When Au1 Ir1 La2 Si2 (Imm2) (uniaxial strain ε = +1.5% along [100]) is calculated with PET-OMAD-S (machine-learned potential), the energy relative to the unstrained cell is 0.995 meV/atom and the uniaxial stress, positive in tension is 1.022 GPa.

When Pt1 S4 Sn1 (C2/m) (+2% biaxial strain parallel to (100)) is calculated with LDA, the energy relative to the unstrained cell is 7.895 meV/atom and the mean in-plane stress, positive in tension is 3.122 GPa.